| Compound | Space group | Case | Functional | Remark | Result |
|---|---|---|---|---|---|
| aqueous Si(OH)3-OSi(OH)2F + H3PO4 reaction (Si–O cleavage, SiO2 cluster model) | - | explicit solvation by 3 further H2O, 1 mol dm⁻³ etchant, by an associative mechanism | ωB97M-V/SMD//B3LYP-D4 | this method missed its lab check; in ωB97M-V/SMD it lies below a neighboring minimum, so is no barrier from that side | ΔG‡(TS2, H transfer) measured from the separated reactants at 25 °C 54.1 kJ/mol |
| clean monoclinic HfO2(-111) surface | - | band of the umbrella of CH3 bonded to Si (2 modes per cell) at the reacting site after the step SiMe2(NMe2)2 → SiMe2(NMe2)* + NMe2*, cell area 1.3 nm² | PBEsol | such values missed their lab check in r2SCAN+rVV10; the product may have lower forms | ω_harm (intensity-weighted mean) 1221 cm^-1 |
| 6-layer WSe2 slab with layer sequence AbA, CaC, BcB, CaC, AbA, BcB, listed from the bottom | - | sites labeled bottom to top, uppercase for anions and lowercase for cations | r²SCAN+rVV10 | not checked against measurements | ΔV (electrostatic potential averaged over atomic sites, layer 2 − layer 1, counted from the bottom) 55.5 mV; sheet density of electrons donated by layer 1 to layer 2 above -1.52 ×10¹² cm⁻²; ΔV (electrostatic potential averaged over atomic sites, layer 3 − layer 2, counted from the bottom) 48.8 mV; sheet density of electrons donated by layer 2 to layer 3 above -1.49 ×10¹² cm⁻²; ΔV (electrostatic potential averaged over atomic sites, layer 4 − layer 3, counted from the bottom) -48.6 mV; sheet density of electrons donated by layer 3 to layer 4 above 1.50 ×10¹² cm⁻² |
| MFM capacitor at V = 0 (film: Pca21 Hf0.5Zr0.5O2 (001), both electrodes: W (110)) | - | 8 cation planes thick, ordered alloy, bcc W strained to fit the film, single domain, polarization counted from cubic fluorite, with Ge in place of all the outermost cations at its top interface, polarized away from the top interface, at the interface that the polarization points toward | r²SCAN+rVV10 | not checked against measurements; an interface reacted | number of contacts from film O to electrode W, normalized by interface area 8.8 per nm²; minimum O(film)–W(electrode) interatomic distance d_min 2.01 Å; average O–W contact length (O in the film, W in the electrode) 2.08 Å; number of contacts from film Zr to electrode W, normalized by interface area 15.1 per nm²; minimum Zr(film)–W(electrode) interatomic distance d_min 2.86 Å; average Zr–W contact length (Zr in the film, W in the electrode) 3.29 Å |
| zinc-blende SiC (3C, F-43m) containing 7.6×10²⁰ S atoms/cm³ in place of 1.56% of the Si atoms | - | periodic doping, neutral charge state, lattice vectors held at pristine r2SCAN values, -43m symmetry at the dopant, SOC off | r2SCAN | not checked against measurements; another form is close in energy, and other methods may prefer it | folding-corrected band slope dE/dk at the Fermi surface relative to the undoped band's 0.94; spectral weight of the unfolded band at the Fermi surface 84 %; site-projected band weight on S (Fermi surface) 11 %; fraction of the band on the replaced host atom prior to doping, at the Fermi surface 1.1 % |
| ceria (CeO2) | Fm-3m | gold incorporated on the cerium sublattice | DD-RSH-CAM | spin-orbit coupling matters here, and is left out; less sure for a partly filled d or f shell; r2SCAN misplaces the host's 4f levels; a lower state may be missing | (-/3-) CTL above the VBM 3.31 eV; (-/3-) CTL below the CBM 1.83 eV |
| NbSi2 | P6222 | Sn migration by the vacancy mechanism, on Si's site, paired with a vacancy of Si | RPBE on r²SCAN geometries | the same calculation in r2SCAN missed its lab check | diffusion activation energy at constant vacancy concentration 0.54 eV |
| wurtzite GaN | P63mc | Al on Ga's site next to interstitial N, charge 0, C1 symmetry | PBEsol at r²SCAN's lattice | - | bond length r(N–N) in the defect center 1.364 Å; mean separation of the defect's aluminum atom from 4 neighbouring nitrogen atoms 1.890 Å |
| gas-phase reaction WOF4 + SiH3N(CH3)2 → WO(N(CH3)2)F3 + SiH3F | - | - | transition-state theory with Eckart tunneling on PW6B95-D3(BJ)//ωB97X-D3(BJ) (ωB97X-V for some structures) | not checked against measurements; overstated, as the saddle lies below the reactants | log10 of the high-pressure-limit rate constant (cm³ molecule⁻¹ s⁻¹) at 100 °C -12.9; log10 of the high-pressure-limit rate constant (cm³ molecule⁻¹ s⁻¹) at 200 °C -13.5; log10 of the high-pressure-limit rate constant (cm³ molecule⁻¹ s⁻¹) at 300 °C -13.9; log10 of the high-pressure-limit rate constant (cm³ molecule⁻¹ s⁻¹) at 400 °C -14.1 |
| alpha-quartz SiO2 | P3_221 | antimony incorporated on the silicon sublattice | r²SCAN with HSE06 band edges | this method missed its lab check on levels | classical hole capture barrier from the configuration coordinate diagram (initial charge -1) 1.17 eV |
| (100) HfF4 | - | ligand transfer F* + CH3COOH → CH3COO* + HF, which hands CH3COO to a top Hf atom (originally bonded to 6 F), 1.52 nm² surface cell | ωB97M-V//r²SCAN+rVV10 | not checked against measurements | reactant adsorption energy before reaction (negative means binding) -1.91 eV; reaction energy with products still adsorbed, relative to the separated reactants -1.08 eV; reaction energy with the surface in its lowest-energy configuration found, separated reactants to separated products -0.86 eV |
| Si2H6 adsorbed on the Si-terminated TaSi2(10-12) surface pre-covered by 9.2 Cl nm⁻² | - | surface cell area 1.53 nm² | rev-vdW-DF2 | may include a further rebuilding of the surface; the layer is metastable; a rough estimate, and no saddle | energy cost of forcing the molecule through the layer, with respect to the gas 1.28 eV |